When Ta2Au9Ni in No. 123 is calculated with DFT (PBEsol) (remark: without LO-TO splitting), the highest optical phonon frequency at Γ is 155 cm^-1.